Calculated properties

Task: estimate the rev-vdW-DF2 result for the Co/Si-terminated CoSi(100) slab with Rh substituted for one of its top-layer Si atoms.
Answer: perpendicular height of rhodium measured from the outermost atoms of the clean surface 0.19 Å, Rh off-centering distance 0.27 Å, shortest d(Rh–Co) 2.44 Å, shortest d(Rh–Si) 2.57 Å, Bader charge on Rh -0.31 e and maximum displacement of the host atoms 0.13 Å